Computed values

Formula; Symmetry; System; Theory; Remark; Result
ZrRuAl; Cmcm; -; DFT (PBEsol); -; "density of states within about 0.2 eV of the Fermi level 0.569 states/eV per atom; shear modulus (Hill average) 70.56 GPa; Young's modulus (Hill average) 185.4 GPa; Poisson's ratio (Hill average) 0.314; longitudinal speed of sound in a polycrystal 6.001 km/s; transverse speed of sound in a polycrystal 3.127 km/s"
Al₄Ga₃AgCa₂; P4̄m2, no. 115; neutral Ag antisite on the Ca site (Ag_Ca), 30-atom cell; HISS; -; density of states within about 0.4 eV of the Fermi level 0.210 states/eV per atom
CaCu3S3; R-3; -; TASK; -; density of states within about 0.4 eV of the Fermi level 0.632 states/eV per atom
Mo₃TiS₈; Pmm2, no. 25; neutral missing S atom (v_S) (site 1 of 4), 24-atom cell; HSE06+D3(BJ); -; density of states within about 0.4 eV of the Fermi level 0.119 states/eV per atom
hexagonal magnesium diboride; -; Sc atom occupying a Mg lattice site (Sc_Mg), 1 in 24; rev-vdW-DF2; -; density of states within about 0.4 eV of the Fermi level 0.216 states/eV per atom
cinnabar-type mercuric selenide; -; -; DFT (PBEsol); -; "lattice constant a 4.260 Å; lattice constant c 9.694 Å"
SrNi2F6; P-31m; (11-20) surface, 5.2 Å film; SevenNet-0 (machine-learned potential); -; surface energy 0.55 J/m2
2H-copper(I) aluminate; -; Mn atom occupying a Cu lattice site (Mn_Cu), 1 in 8; r2SCAN meta-GGA; -; "lattice constant a 2.845 Å; lattice constant c 11.36 Å; mean distance from the doped site to its 2 nearest neighbours 1.906 Å; change in volume per atom 0.631 %"
Nb8Pd; -; (001) film, about 14 Å thick ({110} on the underlying cubic axes), with Ta for the outermost Nb; r2SCAN meta-GGA; -; work function 4.87 eV
NiHfGe₂; P4/nmm, no. 129; neutral Ge self-interstitial (Geᵢ), 32-atom cell; r2SCAN meta-GGA; -; largest shift of a host atom 0.586 Å
La₂Mg; Cmcm, no. 63; (001) surface, 8.6 Å film; vdW-DF; doubtful: the cells may differ in a second way, such as a distortion that only some of them made, so their differences needn't come from the stated change; work function 2.32 eV
sodium bisulfide (NaHS); R3m, no. 160; (112̄0) surface, 6.6 Å film; r2SCAN meta-GGA; -; ionization energy 5.57 eV
Ag₂BaGeS₄; I222, no. 23; (001) surface, 15.9 Å film; r2SCAN meta-GGA; -; ionization energy 4.99 eV
Nb3S4; P63/m; Sb substituting for Nb, 1 in 12; r2SCAN meta-GGA; -; density of states within about 0.4 eV of the Fermi level 0.276 states/eV per atom
Ga₂In₆P₃As₅; P1, no. 1; neutral Ga antisite on the P site (Ga_P) (next to 2 Ga and 2 In), 32-atom cell; DFT-LDA; doubtful; "net spin moment of the cell 0.272 μB; largest spin moment on one atom 0.055 μB"
Ru3Ga2Al; Cmmm; (100) surface, 6.3 Å film; r2SCAN meta-GGA; -; work function 4.71 eV